First-principles data

monoclinic O2Zr (#14), defect pair of Y on the Zr site and a vacant O site, charge -1, on the O site with 3 Zr at 2.05 to 2.16 Å, atom: Zr with 6 O at 2.05 to 2.31 Å, 2.0 Å from the defect
functional: r2SCAN meta-GGA
remark: the vacancy's electrons may be shared out unevenly
ground-state partial charge on zirconium from Bader analysis: 2.12 e
Bader charge difference Δq of Zr (defective minus pristine crystal): -0.54 e

one Zr atom on free-standing monolayer 1H-MoS2 with O in place of both S atoms of one column, where it lands
functional: r2SCAN+rVV10
Bader charge on the Zr atom: 1.66 e
Zr magnetic moment (Hirshfeld): 0.66 Bohr magnetons
total magnetisation: 2 Bohr magnetons
nearest-neighbor Zr–O distance: 1.90 Å
nearest-neighbor Zr–S distance: 2.51 Å
nearest-neighbor Zr–Mo distance: 2.69 Å

N6Ta5 (#193), Zr(i) migration
functional: r2SCAN meta-GGA
Bader charge on Zr in the most stable configuration: 2.25 e
Zr magnetic moment in the lowest-energy configuration: 0 Bohr magnetons
defect-induced volume change upon relaxation, lowest-energy state: 11.5 Å3
shortest Zr-N distance in the lowest-energy state: 2.12 Å

bare β-Si3N4(0001), Zr atom (bonded to 3 N and C, and to 3 N of the surface) of intact adsorbed ZrCp(NMe2)3, coverage 0.67 per nm²
functional: r2SCAN on r2SCAN+rVV10 geometries
remark: the surface is metastable, as it has a lower form; partly dissociated, with a bond stretched by over 18%
Bader effective charge of zirconium in the ground state: 2.40 e

substitutional Zr on the Nb site in amorphous NbN, mean value over the sites sampled
functional: r2SCAN meta-GGA
remark: a learned potential made the glass
Bader charge on the Zr atom: 1.88 e
Bader volume of Zr: 11.9 Å3
magnetic moment of Zr: 0 Bohr magnetons
distance between Zr and the closest atom: 2.18 Å